Within DFT-r2SCAN, Ag16Cu8ReP7Se32 (P1) is found to have a ρ of 5.83 g/cm³, a ΔE vs. competing phases of 34 meV per atom, a cohesive energy of 3.12 eV per atom and a Fermi-level density of states of 0.00 per eV per atom.
Within r2SCAN+rVV10, SnTe2 (I4/mcm) is found to have a ρ of 6.58 g/cm³, a ΔE vs. competing phases of 90 meV per atom, a cohesive energy of 2.93 eV per atom and a Fermi-level density of states of 0.07 per eV per atom.
Within DFT-r2SCAN, Bi₈In₃Nb₄NiO₂₈ (P1, triclinic) is found to have a ρ of 7.66 g/cm³, a ΔE vs. competing phases of 26 meV per atom and a cohesive energy of 4.98 eV per atom.
Within DFT-r2SCAN, inverse perovskite Ca₃OPb is found to have a ρ of 5.04 g/cm³ and a cohesive energy of 4.15 eV per atom.
Within DFT-r2SCAN, Se₁₅TeV₁₆ (Fmm2, orthorhombic) is found to have a ρ of 5.89 g/cm³, a ΔE vs. competing phases of 12 meV per atom and a cohesive energy of 4.61 eV per atom.
Within DFT-r2SCAN, AuPS (Pnma, orthorhombic) is found to have a ρ of 7.13 g/cm³, a ΔE vs. competing phases of 121 meV per atom and a cohesive energy of 3.32 eV per atom.
Within r2SCAN+rVV10, Bi2Ga4O9 (Pbam) is found to have a ρ of 7.24 g/cm³, a ΔE vs. competing phases of -17 meV per atom and a cohesive energy of 4.75 eV per atom.
HfN₄Sc₅ (C2/m, monoclinic) was studied in DFT-r2SCAN, where its ρ equals 5.46 g/cm³, its ΔE vs. competing phases equals 55 meV per atom, its cohesive energy equals 6.27 eV per atom and its Fermi-level density of states equals 0.33 per eV per atom.